* Cl2 F6 Fe1 (R-3), P = 1.5 GPa: r2SCAN+D3(BJ) relative volume variation -5.780 %
* tellurium (R-3), P = 2 GPa: HSE06 relative volume variation -14.87 %